Crystal	Symmetry	Case	Method	Remark	Result
Li2Sn(OH)6·2H2O	#14	electron transport	HSE06 with spin–orbit coupling	-	Seebeck coefficient at 300 K (doping 1e+18 per cm³) -409 μV/K; Seebeck coefficient at 300 K (doping 1e+19 per cm³) -217 μV/K; Seebeck coefficient at 300 K (doping 1e+20 per cm³) -70 μV/K
CoLa2O6Sc	#225	-	r²SCAN+U	has imaginary modes	electronic permittivity 5.61; refractive index 2.37; birefringence 0.000; reflectance below the gap 0.165; electronic polarisability 17.2 Å³ per formula unit; highest polar longitudinal frequency 763 cm-1
Ag2CdGeSe2Te2	#5	-	HSE06 with spin–orbit coupling	-	undoped conductivity over relaxation time (600 K) 0.0045 ×10¹⁸ per Ω m s; undoped conductivity over relaxation time (900 K) 0.074 ×10¹⁸ per Ω m s
Heusler Co2FeSi	-	-	r2SCAN meta-GGA	-	mean linear thermal expansion (1000 K) 8.9 ppm/K; mean linear thermal expansion (1300 K) 8.8 ppm/K